Computed values

Within HSE06 ΔSCF on r2SCAN geometries, an In atom (with a share of the trapped electrons; neighbours O at 2.13, 2.19, 2.21 and 2.29 Å; nearest metal In at 2.81 Å; 1.84 Å from the defect) at an O vacancy (charge 0; the missing O was bonded to 2 In and 1 Ga; nearest metals In at 1.7 Å, In at 1.8 Å, Ga at 2.2 Å, Ga at 2.9 Å and In at 3.4 Å) in InGaZnO$_{4}$ in a low-density amorphous state at 5.24 g/cm³ (remark: not checked against measurements; a learned potential made the glass) is found to have an In 3d core-level binding energy shift relative to the In average in the defect-free film of -0.62 eV.